Formula  Symmetry  Case  Method  Result
orthorhombic Sr3Zn11 intermetallic  Immm, #71  Ta substitutional on Sr (17-fold site), 16.7% Ta substitution  HISS  density of states within about 0.4 eV of the Fermi energy 0.302 states/eV per atom
InBiSe2  R3m  (11-20) surface, 8.4 Å film  optB86b-vdW  ionization potential (IP) 4.83 eV
Y5Bi4S  I4/m  -  DFT-PBEsol  single-crystal elastic constant C33 154.7 GPa; single-crystal elastic constant C44 22.67 GPa; Voigt-Reuss-Hill Poisson ratio ν_VRH 0.260; polycrystalline longitudinal elastic wave velocity vl 3.842 km/s; shear sound speed (polycrystalline) 2.188 km/s; θD^el 237.4 K
trigonal magnesium copper arsenide MgCuAs  P3m1, #156  (11-20) facet, t_film = 4.1 Å  DFT-HSE06  calculated E_gap 1.31 eV